Calculated properties

When substitutional Se on the Pb site (SePb) in α-lead dioxide (1 in 8) is calculated with r2SCAN+rVV10, the substitution energy is 1.91 eV.
We ran r2SCAN on a neutral Ag vacancy (14-fold site) in Mg3Ag4Al (R-3m) (32-atom cell, from the pure elements) and found that its formation energy is 0.76 eV.
When substitutional Si on the Pd site (SiPd) in L12 Pd3Fe (Pm-3m, #221) (1 in 24) is calculated with PBEsol, the lattice constant a is 3.820 Å, the mean distance from the doped site to its 12 nearest neighbours is 2.669 Å and the change in volume per atom is -0.504 %.
When ordered Ba0.5Sr0.5Ga3Al0.25In0.75 (I4mm, #107) is calculated with r2SCAN, the energy of mixing from BaSrGa6Al2 and BaSrGa6In2 in the P4mm structure is -0.348 meV/atom.
When a neutral Mo vacancy (VMo) in CoMn2Mo (Fm-3m, #225) (32-atom cell) is calculated with r2SCAN (remark: doubtful), the density of states within about 0.4 eV of the Fermi level is 0.594 states/eV per atom, the spin polarisation near the Fermi level is -9.89 %, the net spin moment of the cell is 43.67 μB and the largest spin moment on one atom is 3.072 μB.
When the (100) surface plane of RuDyAsO (P4/nmm, #129) (4.0 Å film) is calculated with r2SCAN (remark: doubtful: the result may have an error that comes from the set-up or the analysis), the largest spin moment on one atom is 4.809 μB.
We ran r2SCAN+D4 on the (100) surface plane of Fr4OCl2 (I4/mmm, #139) (14.5 Å film) and found that its electron affinity is 1.37 eV.
When the (110) surface plane of RhNb (Pmma, #51) (5.1 Å film) is calculated with HSEsol, the computed band gap is 0.00 eV. In experiments on bulk RhNb (phase not stated), the band gap is 0 eV (a metal, no gap).
When the (11-20) surface of Y2BiTe (R-3m) (6.6 Å film) is calculated with SG4 (remark: doubtful: it includes the strain energy of another functional's geometry), the surface energy is 0.96 J/m2.
When a (110)-oriented slab of AlPt2Mn (about 12 Å thick, with Zn for the outermost Al) is calculated with r2SCAN, the density of states within about 0.2 eV of the Fermi level is 0.405 states/eV per atom, the spin polarisation near the Fermi level is -14.66 % and the largest spin moment on one atom is 4.436 μB.
When the (110) surface plane of Ag3BaSb2 (C2/m, #12) (4.4 Å film) is calculated with r2SCAN, the electron affinity is 3.15 eV.
When a neutral Si vacancy (VSi) in InLa2Si2 (P4/mbm, #127) (30-atom cell) is calculated with PBEsol, the density of states within about 0.4 eV of the Fermi level is 0.491 states/eV per atom.